orthorhombic InZrSc₅Sn (Amm2) / HSE06 / theoretical electronic band gap: 0.00 eV
tetragonal TaTiNbMo₅ (I4mm) / HSE06 / theoretical electronic band gap: 0.00 eV
orthorhombic Bi₂GeO₅ (Cmc2₁) / HSE06 / theoretical electronic band gap: 3.72 eV [measured: Bi2GeO5 (orthorhombic, Cmc21): optical gap 3.35 eV (powder, nanostructure, from absorption edge near 370 nm, nanosheet microflowers, UV-vis diffuse reflectance)]
D019 Fe₃Ga, -2% [0001] uniaxial strain / TASK / theoretical electronic band gap: 0.00 eV
orthorhombic Ta₅VCoSb (Pmm2) / HSE06 / theoretical electronic band gap: 0.00 eV
Ta3Nb7 (C2/m) / TASK / theoretical electronic band gap: 0.00 eV
orthorhombic InGa₃Al₂N₆ (C222) / GW (G0W0@PBEsol) / theoretical electronic band gap: 2.95 eV
InSc2Al4N7 (R3m), +2% biaxial strain in the (0001) plane, other dimensions held / GW (G0W0@HSE06) / theoretical electronic band gap: 2.96 eV
tetragonal Cs₄RbCuO₂Se (P4/mmm) / HSEsol / theoretical electronic band gap: 1.99 eV
trigonal Pt₃ZrTeSe₇ (P3m1), pressure: 2 GPa / LDA / theoretical electronic band gap: 0.00 eV
tetragonal La₅CoSn (P4/mmm) / HSE06 / theoretical electronic band gap: 0.00 eV
tetragonal AgCuIn (I4/mmm) / SCAN / theoretical electronic band gap: 0.00 eV
monoclinic Zr₃Te₂Se (C2/m) / r2SCAN+D3(BJ) / theoretical electronic band gap: 0.00 eV
rhombohedral MnTiCl₆ (R-3), sheared by +1.12% between the [11-20] and [0001] axes / HSE06 / theoretical electronic band gap: 2.80 eV
monoclinic C₁₈Br₂F₁₀N₂S₂ (P2₁/c), pressure: 4 GPa / HSE12 / theoretical electronic band gap: 3.04 eV
cubic LiPbBr₃ (Pm-3m) / HSE06 / theoretical electronic band gap: 2.12 eV
C6H12N4O8Sn (P-1) / TPSSh / theoretical electronic band gap: 3.79 eV
tetragonal MoRu₈ (I4/mmm) / AM05 / theoretical electronic band gap: 0.00 eV
tetragonal SrTi₂HfO₆ (P4/mmm), pressure: 6 GPa / optB88-vdW / theoretical electronic band gap: 0.00 eV
trigonal Al₃PAsSb (P3m1), lattice parameters set to Ga₃PAsSb values / HSEsol / theoretical electronic band gap: 0.90 eV
cubic TiRhPdGa (F-43m), lattice parameters set to MnRhPdGa values / HSE06 / theoretical electronic band gap: 0.00 eV
monoclinic C₆H₆N₂O₄Se (Cc), lattice parameters set to C₆H₆N₂O₄S values / r2SCAN+D3(BJ) / theoretical electronic band gap: 2.86 eV
tetragonal K₂HfBr₅I (I4mm) / TASK / theoretical electronic band gap: 3.73 eV
Na2InAlTe4 (I-4) / PBEsol / theoretical electronic band gap: 1.67 eV
HfTi3Si4 (Pmmm), -3% uniaxial strain along [100] / LDA (VWN) / theoretical electronic band gap: 0.00 eV
monoclinic Pb₂Ti₃O₈ (C2/m) / HSE06 / theoretical electronic band gap: 2.86 eV
monoclinic In₂Ga₃P₄As (Cm), +2% [100] uniaxial strain / PBEsol / theoretical electronic band gap: 0.62 eV
orthorhombic NiOBr (Pmmn), lattice parameters set to TiOBr values / HSE06 / theoretical electronic band gap: 0.00 eV
cubic Cs₂NaFeF₆ (Fm-3m) / TPSS / theoretical electronic band gap: 1.89 eV
trigonal BaAl₂Zr₂O₈ (P-3) / PBEsol+SOC / theoretical electronic band gap: 4.23 eV
monoclinic Bi₃SbSe₂Te₄ (Pm) / r2SCAN50 / theoretical electronic band gap: 2.19 eV
rhombohedral InAlO₃ (R3c), biaxial ε∥ = -2%, (10-10) plane / HSEsol / theoretical electronic band gap: 4.08 eV